Q: What does r²SCAN+rVV10 give for palladium (111) surface, bare before adsorption, with 11.4 × 10¹⁴ F atoms/cm² adsorbed (0.79 nm^2 surface supercell) (remark: a rebuilt layer, which a real surface needn't reach; its electronic state is in doubt; r2SCAN+rVV10's magnetism here may be an artefact)?
A: The avg. Bader partial charge prior to modification, surface Pd binding 2 added F is -0.04 e, the ⟨q_Bader⟩ after modification, surface Pd coordinated by 2 added F is 0.37 e, the pre-modification average Pd–Pd back-bond distance (bonds that remain unbroken) at surface Pd sites that bind 2 added F is 2.754 Å and the avg. Pd-Pd back bond length, modified surface, intact bonds, surface Pd with 2 added F is 2.793 Å.

Q: What does r²SCAN+rVV10 give for initially bare tetragonal SrTiO3(001), SrO-ended, after adsorbing 14.9 HCl per nm² (1.21 nm² cell) (remark: a lower structure may exist; a rebuilt layer, which a real surface needn't reach)?
A: The avg. Bader partial charge prior to modification, surface O binding 2 added H is -1.39 e, the ⟨q_Bader⟩ after modification, surface O coordinated by 2 added H is -1.28 e, the mean length of the intact back bonds to Sr, Ti before the modification (surface O bonded to 2 H of the added atoms) is 2.232 Å and the mean length of the intact back bonds to Sr, Ti after the modification (surface O bonded to 2 H of the added atoms) is 2.438 Å.

Task: estimate the r²SCAN+rVV10 result for 4H-SiC(0001) with one H per top Si atom, after an uptake of 12.2 H nm⁻² (0.98 nm^2 surface supercell) (remark: a rebuilt layer, which a real surface needn't reach; on the hexagonally stacked one of this polytype's two terraces).
Answer: mean Bader charge before the modification, lifted surface C bonded to 2 H of the added atoms -2.89 e and mean Bader charge of lifted surface C bonded to 2 H from the added atoms, after modification -0.77 e

Q: What does r²SCAN+rVV10 give for HF/GeO₂(110) (rutile, 5.6 molecules nm⁻² adsorbed on the clean surface) (1.07 nm^2 surface supercell) (remark: sensitive to the slab's thickness)?
A: The avg. Bader partial charge prior to modification, surface Ge binding 1 added F is 2.53 e, the ⟨q_Bader⟩ after modification, surface Ge coordinated by 1 added F is 2.63 e, the mean Ge–O back-bond length before modification, for back bonds that stay intact, surface Ge bonded to 1 of the added F is 1.852 Å and the mean d(Ge–O) of intact back bonds, post-modification, surface Ge with 1 added F is 1.899 Å.

Q: What does r²SCAN+rVV10 give for pristine rutile SnO₂(110) after substitution of 2 Br for each of 2.3 O/nm² (1.29 nm^2 surface supercell) (remark: sensitive to the slab's thickness)?
A: The avg. Bader partial charge prior to modification, surface Sn binding 1 added Br is 2.55 e, the ⟨q_Bader⟩ after modification, surface Sn coordinated by 1 added Br is 2.48 e, the mean Sn–O back-bond length before modification, for back bonds that stay intact, surface Sn bonded to 1 of the added Br is 2.081 Å and the mean d(Sn–O) of intact back bonds, post-modification, surface Sn with 1 added Br is 2.067 Å.

Q: What does r²SCAN+rVV10 give for anatase TiO₂(001) with 0.8 HCl per nm² adsorbed on the clean surface (1.28 nm^2 surface supercell) (remark: a rebuilt layer, which a real surface needn't reach; the starting surface has a lower form)?
A: The avg. Bader partial charge prior to modification, surface Ti binding 1 added Cl is 2.29 e, the ⟨q_Bader⟩ after modification, surface Ti coordinated by 1 added Cl is 2.26 e, the mean Ti–O back-bond length before modification, for back bonds that stay intact, surface Ti bonded to 1 of the added Cl is 1.884 Å and the mean d(Ti–O) of intact back bonds, post-modification, surface Ti with 1 added Cl is 1.906 Å.

Q: What does r²SCAN+rVV10 give for MgO(111) pre-hydroxylated to 13.1 bridging OH/nm², with 1.1 OH/nm² subsequently displaced by Br (0.92 nm^2 surface supercell)?
A: The avg. Bader partial charge prior to modification, surface Mg binding 1 added Br is 1.75 e, the ⟨q_Bader⟩ after modification, surface Mg coordinated by 1 added Br is 1.74 e, the mean Mg–O back-bond length before modification, for back bonds that stay intact, surface Mg bonded to 1 of the added Br is 2.068 Å and the mean d(Mg–O) of intact back bonds, post-modification, surface Mg with 1 added Br is 2.036 Å.

Task: estimate the r²SCAN+rVV10 result for I-covered Ge(100) at 12.5 I atoms/nm², starting from the clean p(2×2) buckled-dimer surface (1.28 nm^2 surface supercell) (remark: a lower structure may exist; a rebuilt layer, which a real surface needn't reach).
Answer: avg. Bader partial charge prior to modification, surface Ge binding 1 added I -0.04 e, ⟨q_Bader⟩ after modification, surface Ge coordinated by 1 added I 0.19 e, pre-modification average Ge–Ge back-bond distance (bonds that remain unbroken) at surface Ge sites that bind 1 added I 2.501 Å and avg. Ge-Ge back bond length, modified surface, intact bonds, surface Ge with 1 added I 2.486 Å

Q: What does r²SCAN+rVV10 give for aluminum (100) surface, bare before adsorption, with 3.1 × 10¹⁴ I atoms/cm² adsorbed (1.27 nm^2 surface supercell) (remark: a rebuilt layer, which a real surface needn't reach)?
A: The mean Bader charge before the modification, lifted surface Al bonded to 1 I of the added atoms is 0.00 e, the ⟨d_Al–Al⟩ of intact back bonds prior to surface modification (lifted surface Al bearing 1 added I) is 2.821 Å and the avg. d(Al–Al) of intact backbonds after modification (lifted surface Al bound to 1 added I) is 2.656 Å.